InGaZnO4 in a low-density amorphous state at 5.53 g/cm³, Zn atom (bonded to 4 O; 3.25 Å from the defect) at an O vacancy holding two H (charge 0; as two H on metals; the missing O was bonded to 3 In and 1 Ga; nearest metals Ga at 1.9 Å, In at 2.3 Å, In at 2.4 Å, In at 2.8 Å and In at 3.6 Å) by HSE06 on r2SCAN geometries (remark: such values missed their lab check; a learned potential made the glass; includes a lasting rearrangement of the glass) => C_Q (e²qQ/h) of ⁶⁷Zn 23.3 MHz